Cu2ZnSnSe3Te (Cm), In substituting for Zn, 1 in 4 by HSE06 -> density of states within about 0.4 eV of the Fermi level 0.154 states/eV per atom
PdHF6 (C2/m) by r2SCAN -> density of states within about 0.4 eV of the Fermi level 0.656 states/eV per atom
LaRh2Si2 (Fmmm) by r2SCAN -> density of states within about 0.4 eV of the Fermi level 0.502 states/eV per atom
MgPtP (Pmc21) by r2SCAN-L -> density of states within about 0.4 eV of the Fermi level 0.230 states/eV per atom
Ta3W2Mo (Pm), V_Ta (q = 0) defect (next to 5 Ta and 3 W), 36-atom supercell by HSE06 -> density of states within about 0.4 eV of the Fermi level 0.634 states/eV per atom
Pd3AuZn4 (P4/mmm) by LDA -> density of states within about 0.4 eV of the Fermi level 0.286 states/eV per atom
La3ZnO6 (Cmc21) by r2SCAN -> density of states within about 0.4 eV of the Fermi level 0.895 states/eV per atom
CrPdPt2 (P4/mmm) by r2SCAN -> density of states within about 0.4 eV of the Fermi level 1.146 states/eV per atom, spin polarisation near the Fermi level 43.75 %, largest spin moment on one atom 3.241 μB, orbital moment of the most magnetic element 0.065 μB, energy of mixing from CrPt3 and CrPd3 in the Pm-3m structure -12.08 meV/atom
CaNi4Sn2 (I4/mcm) by r2SCAN+rVV10+SOC -> density of states within about 0.4 eV of the Fermi level 0.655 states/eV per atom
BaNbNiAs2 (I-4m2) by BLYP -> density of states within about 0.4 eV of the Fermi level 0.716 states/eV per atom
Zr2AgS4 (I41/amd) by HSE06 -> density of states within about 0.4 eV of the Fermi level 0.345 states/eV per atom
Ti5Ge3 (P-31m), In_Ge defect, 1 out of 18 by PBEsol -> density of states within about 0.4 eV of the Fermi level 0.745 states/eV per atom
TiNiGe (P4/nmm), Ta_Ti defect, 1 out of 8 by WC -> density of states within about 0.4 eV of the Fermi level 0.590 states/eV per atom
CaPd6Bi (P4/mmm) by r2SCAN -> density of states within about 0.4 eV of the Fermi level 0.468 states/eV per atom
Mg4AlSn (P4/mmm), V_Sn (q = 0) defect, 24-atom supercell by optB88-vdW -> density of states within about 0.4 eV of the Fermi level 0.386 states/eV per atom
Ca3Pt7Zn2 (C2/m), Ag_Zn defect, 1 out of 6 by HSE06 -> density of states within about 0.4 eV of the Fermi level 0.393 states/eV per atom
Ba8Cu5AuZn2 (Fmm2) by HSE06 -> density of states within about 0.4 eV of the Fermi level 0.634 states/eV per atom, energy of mixing from Ba4Au3Zn and Ba4Cu3Zn in the Pmm2 structure -0.958 meV/atom
hexagonal ZrO (P-62m), Rh_Zr defect (6-fold site), 1 out of 18 by HSE06 -> density of states within about 0.4 eV of the Fermi level 0.133 states/eV per atom
MnFeGe (Pnma) by PBEsol -> density of states within about 0.4 eV of the Fermi level 0.585 states/eV per atom, spin polarisation near the Fermi level -45.76 %, largest spin moment on one atom 2.933 μB
NbWMo2Te8 (P-6m2), As substituting for Te (site 4 of 4), 1 in 32 by WC (remark: doubtful: the cells may differ in a second way, such as a distortion that only some of them made, so their differences needn't come from the stated change) -> density of states within about 0.4 eV of the Fermi level 0.386 states/eV per atom
TiNbFe4 (F-43m), Fe_Nb (q = 0) defect, 24-atom supercell by mBEEF (remark: doubtful) -> density of states within about 0.4 eV of the Fermi level 0.841 states/eV per atom, spin polarisation near the Fermi level -24.72 %, net spin moment of the cell 31.89 μB, largest spin moment on one atom 3.196 μB
CaPt3Al2 (P6/mmm) by HSE06 -> density of states within about 0.4 eV of the Fermi level 0.242 states/eV per atom
BaPdAuGe2 (Cmme), Sr_Ba defect, 1 out of 6 by rev-vdW-DF2 -> density of states within about 0.4 eV of the Fermi level 0.501 states/eV per atom
Pd2CuAs (Fm-3m), Ni_Cu defect, 1 out of 8 by rVV10 -> density of states within about 0.4 eV of the Fermi level 0.493 states/eV per atom